r2SCAN run on AgScS₂ in R-3m, no. 166 finished: CBM effective mass = 0.52 m0
r2SCAN+rVV10 run on In₂GaPuI₆ in R3, no. 146 finished: CBM effective mass = 9.90 m0
r2SCAN run on MgScInS4 in Imma finished: CBM effective mass = 0.26 m0
r2SCAN+rVV10 run on NaTlPb₂Cl₆ in R3, no. 146 finished: CBM effective mass = 1.60 m0